DFT results

At the PBEsol ΔSCF on r2SCAN+rVV10 geometries level, a surface Zn atom (bonded to 4 O; 2.6 Å below the adsorbate-free surface's top heavy atom) beside the adsorbed product of the step O-H* + O-HfCl3* → (O)2HfCl2* + HCl (earlier: HfCl4 binds at O-H and loses Cl as HCl) on amorphous InGaZnO4 with 6.9 OH per nm² (coverage 0.86 per nm²) (remark: its lab check passed, but had no case like this; one small patch, and a learned potential made the glass; the surface is metastable, as it has a lower form; its calibration, in a metal, may not carry over; the product may have lower forms) shows a core-level Zn 2p3/2 binding energy (from the vacuum level of the adsorbate-free surface, calibrated to one measured line) of 1025.93 eV.